DFT results

| Crystal | Symmetry | Method | Magnetization M [μB/atom] |
|---|---|---|---|
| rhombohedral ZrYO2N | R3m | r²SCAN | 0.0 |
| orthorhombic LiO3 | Imm2 | r2SCAN+rVV10 | 0.0 |
| monoclinic CrAlS3 | C2 | GGA-PBE | 0.0 |
| scheelite-type WBaO4 | I41/a | r2SCANh | 0.0 |
| SrCaF4 | R-3m | r²SCAN | 0.0 |
| orthorhombic Cu3RuCsAs2 | Pnma | r2SCAN+rVV10 | 0.0 |
| triclinic Pb7Te6I2 | P-1 | GGA-PBEsol | 0.0 |
| orthorhombic W2Br3Cl3 | Pmma | r2SCAN+U+rVV10 | 0.0 |
| monoclinic GdCd4O10B3 | Cm | GGA-PBE | 0.0 |
| Li4GeO4 | C2/c | r²SCAN | 0.0 |
| CaSO4 | R3m | r²SCAN | 0.0 |
| orthorhombic Cu4AsTe3 | Pmm2 | r²SCAN | 0.0 |
| triclinic Pd2ClF3 | P-1 | r²SCAN | 0.0 |
| tetragonal Cr3K4F12 | P4/mmm | GGA-PBE | 0.5 |
| cubic Ir3W | Pm-3m | r²SCAN | 0.0 |
| KTiO2 | R-3m | r2SCAN+U | 0.0 |
| fluorite-type LuH2 | - | GGA-PBE | 0.0 |
| trigonal Pb2FeC6N6 | P-3 | r2SCAN+rVV10 | 0.0 |
| monoclinic In2PS | P2/m | r²SCAN | 0.0 |
| orthorhombic CaRbCsBr2Cl2 | Cmcm | r²SCAN | 0.0 |
| orthorhombic InAgBr2 | Cmcm | HSEsol | 0.0 |
| MgV2O3 | P63/mcm | r2SCAN+U | 0.0 |
| monoclinic RbSiB | C2/m | GGA-PBEsol | 0.0 |
| Ac2O3 | P-3m1 | r²SCAN | 0.0 |
| Na2SrAl4Si4O16 | Iba2 | r²SCAN | 0.0 |
| hexagonal Al2Ru3Ce | P6/mmm | GGA-PBE | 0.0 |
| triclinic VBiI5Br | P1 | r2SCAN+rVV10 | 0.2 |
| hexagonal AuThGe | P63/mmc | r²SCAN | 0.0 |
| cubic SrHfO3 | Pm-3m | r²SCAN | 0.0 |
| tetragonal Fe4EuSrP4 | P4/mmm | r²SCAN | 0.0 |
| CsB6 | Pm-3m | GGA-PBE | 0.0 |
| orthorhombic MnI2 | Pnnm | r2SCAN+U | 0.0 |